First-principles data

Task: estimate the PET-OMat-S (machine-learned potential) result for Sc2InAl2N5 (Immm) (-3% uniaxial deformation along [100]).
Answer: cell volume per atom 10.6 Å³ per atom

Task: estimate the DFT (PBE) result for Ni7Zn6Ge2 (Fd-3m).
Answer: net spin moment 0.00 Bohr magnetons per atom